PBEsol+D3(BJ) run on KLaZr2O6 in I-42m, at 1.5 GPa finished: volume = 13.3 Å³/atom